DFT results

| Crystal | Case | Theory | Remark | Energy relative to 0.625 rutile TiO2 + 0.375 rutile SnO2 [meV per formula unit] |
|---|---|---|---|---|
| Sn-doped rutile TiO<sub>2</sub> (3 Sn replacing Ti in 8 formula units) | single quasirandom configuration, fully relaxed at zero pressure | GGA-PBEsol | not checked against measurements | 84.6 |